First-principles data

crystal & space group & system & method & remark & result \\
\hline
H-passivated Ge(100)-2×1 surface made up of H–Ge–Ge–H dimers & - & band of the N-C stretch of CH2 bonded to C and N (mixed with the C-C stretch of CH3 bonded to C; the lower in wavenumber of 2 such; one mode per cell) at the reacting site after the step Ge-H* + Hf(NEtMe)4 → Ge-NEtMe* + HfH(NEtMe)3, cell covering 1.3 square nanometres & rev-vdW-DF2 & not checked against measurements; the product may have lower forms & integrated IR absorption intensity per cell, polarised along the surface normal 9.9 km/mol \\
Mo3Al & Pm-3n & Au on Mo's site & PBEsol on r2SCAN geometries & not checked against measurements & solution energy of Au relative to bulk Au and bulk Mo 1.72 eV \\
rearranged form of bare monoclinic HfO2(001), then modified (added HCl: 5.7 per nm²) & - & recoil ejection of HfCl2 from the surface, kick along the outward normal to the group HfCl2 as a whole with ligands that it shared with its neighbours, which has 5 Hf-O and 1 Cl-Hf bonds to the surface and whose Hf lies 2.20 Å below the highest atom, 1.06 nm² cell at 0 K, one trajectory after a recoil of 10.75 eV, the departing fragment being the kicked atoms with any ligands that hung on them, less any that have broken away & r2SCAN molecular dynamics & may be off, as the trajectory didn't conserve energy well & E$_⊥$ of the departing fragment at 317.39 fs 0.09 eV; E$_⊥$ of the departing fragment at 498.89 fs 0.35 eV; E$_⊥$ of the departing fragment at 601.79 fs 0.26 eV \\
amorphous In-Ga-Zn oxide (In:Ga:Zn = 1:4:1) & - & Ga atom (bonded to 5 O; 3.85 Å from the defect) at an O vacancy holding one H (charge +1; as H on metal; the missing O was bonded to 1 In, 1 Ga and 2 Zn; nearest metals Zn at 1.9 Å, Zn at 1.9 Å, In at 2.2 Å, Ga at 2.5 Å and Ga at 3.6 Å) & HSE06 on r2SCAN geometries & such values missed their lab check; a learned potential made the glass; the sign means little, as η is near 1 & ⁷¹Ga QCC (C_Q) -8.8 MHz \\
α-cristobalite SiO2(101) with 4.9 single silanols per nm² & - & band of the rock of CH2 bonded to two C (mixed with the C-C stretch of CH2 bonded to two C; the 3rd highest in wavenumber of 5 such; one mode per cell) at the reacting site after the step O-H* + Ir(EtCp)(cod) → O-Ir(cod)* + EtCpH (cod = 1,5-cyclooctadiene), 1.6 nm² cell & PBEsol & such values missed their lab check in r2SCAN+rVV10; another conformer than in r2SCAN+rVV10; the product may have lower forms & ν̃_harm 796 cm-1 \\
first intermediate on the reaction path for Sc–N cleavage by HF$_2$⁻(aq) in ScN modeled as the Sc(OH)F(H$_2$O)-NHSc(OH)$_2$(H$_2$O) cluster & - & 3 further explicit waters, etchant at 1 mol/L, a path on which the metal first binds the new group; at this point: with the bond whole and a new group other than water on the metal & ωB97M-V/SMD//B3LYP-D4 & - & Wiberg index of the scissile Sc–N bond to the leaving group 0.38; IAO net charge q(Sc) of the central atom 1.39 e; IAO charge on the leaving N -1.03 e \\
TS3, NH$_3$-assisted Si-Ge hydrolysis of SiH(GeH$_3$)(OH)-GeH$_3$ (SiGe cluster), aq. & - & 3 further explicit waters, etchant at 1 mol/L, associative path; at this point: H transfer & B3LYP-D4/C-PCM & - & r(Si–Ge_leaving) 4.065 Å; absolute value of the imaginary frequency 1418 cm-1 \\
bixbyite In$_2$O$_3$ & - & $\mathrm{Si_{In}}$–$\mathrm{Al_{In}}$ pair, charge +1, C1 symmetry, local vibrational mode: the 8th highest of 8 found about its light atoms, mostly of atoms other than the defect's Si and Al, in a phonon gap & r2SCAN & the structure may be metastable in r2SCAN; the defect has a further local mode, which wasn't calculated; may lie within the host's longitudinal optical band & normalized kinetic energy distribution (KED) weight in the mode for a neighboring O atom 1.85 Å away from the defect's Al 0.14; normalized kinetic energy distribution (KED) weight in the mode for a neighboring O atom 1.96 Å away from the defect's Al 0.11; normalized kinetic energy distribution (KED) weight in the mode for a neighboring O atom 1.97 Å away from the defect's Al 0.09; fraction of the mode's kinetic energy localized on the defect's Al atom 0.06; normalized kinetic energy distribution (KED) weight in the mode for a neighboring O atom 1.95 Å away from the defect's Al 0.06; normalized kinetic energy distribution (KED) weight in the mode for a neighboring O atom 1.69 Å away from the defect's Si 0.04 \\
first saddle point along the Si–O bond-breaking path for Si(OSiH$_3$)(OH)$_2$-OSiH$_3$ (SiO$_2$ cluster model) + F⁻ in water & - & 1 further explicit water, etchant at 1 mol/L, associative path; at this point: Si-F forms & B3LYP-D4/C-PCM & - & r(Si–O_leaving) 1.648 Å; absolute value of the imaginary frequency 148 cm-1; bond-forming Si–F distance 2.224 Å; attack angle relative to the bond to the leaving group 81 degrees \\
MgO & Fm-3m & Ga on Mg's site next to a vacancy of O, charge +1, atom: O with 5 Mg at 2.09 to 2.12 Å and 1 Ga at 2.13 Å, 2.1 Å from the defect & HSE06 ΔSCF on r2SCAN geometries & such values missed their lab check & ΔBE(O 1s) vs. defect-free bulk 0.33 eV \\
the gas-phase protolysis WHCp2I + HI → WCp2I2 + H2 & - & - & r2SCAN-D4//ωB97X-D3(BJ) & the same calculation in ωB97M-V missed its lab check on transition metals' reaction enthalpies & Δ$_r$H(298 K) -49.1 kJ mol⁻¹ \\
reaction H$_3$PO$_4$ + SiF$_3$(OHf(OH)$_3$) → SiF$_3$(OP(O)(OH)$_2$) + Hf(OH)$_4$ in aqueous solution & - & 1 mol dm⁻³ in pure water, undissociated forms, no explicit solvent & ωB97M-V/C-PCM//B3LYP-D4 & checked against only a few measurements & free energy of reaction ΔG$_r$ (T = 25 °C) 50.1 kJ mol⁻¹ \\
bare GaN (10-10) substrate & - & C atom (in C2H5Al; bonded to 3 H and C) of reacted AlEt3 (split into C2H5Al (on Ga and N) and 2 × C2H5 (on Ga)), surface coverage 1.01 nm⁻² & r2SCAN ΔSCF on r2SCAN+rVV10 geometries & its lab check passed, but had no case like this; other products may be lower & C 1s BE (vs. E$_{vac}$ of the adsorbate-free surface, one-point calibration to experiment) 290.14 eV \\
isolated Cu(ads) at step B (triangular microfacet) of Pd(111) & - & - & transition-state theory on PBEsol & the same calculation in r2SCAN+rVV10 missed its lab check on barriers; the program warned about an electronic state & k$_{terrace}$ per path for hopping (T = 25 °C) 2.4e+10 s⁻¹; k$_{terrace}$ per path for hopping (T = 100 °C) 5.9e+10 s⁻¹ \\
InP & No. 216 & PKA on the In sublattice, one 14.3 eV recoil event along [0.34 0.92 -1] in a 144-atom cell at 0 K, 4-fold coordinated by P, launched 49° from the vector to a bonded neighbour, initial line of flight passing 1.0 Å from the In atom 4.0 Å ahead & r2SCAN molecular dynamics & - & recoil atom kinetic energy after 76.85 fs 3.11 eV; recoil atom kinetic energy after 113.93 fs 1.47 eV; recoil atom kinetic energy after 169.98 fs 0.51 eV; recoil atom kinetic energy after 248.25 fs 0.20 eV; recoil atom kinetic energy after 374.22 fs 0.20 eV; recoil atom kinetic energy after 560.76 fs 0.10 eV \\
cleavage of the Ge-O bond in GeF$_3$-OSi(OH)$_3$ (a model cluster for Ge silicate) by aqueous HCl & - & associative reaction path, 1 M etchant as a preformed complex, 3 added explicit waters & ωB97M-V/C-PCM//B3LYP-D4 & this method missed its lab check & effective activation Gibbs energy at 25 °C (maximum rise above the lowest preceding minimum, reactants included) 33.1 kJ mol⁻¹; log10 of the Eyring rate constant per bond (s⁻¹) at 25 °C and 1 M preassociated etchant 7.0 \\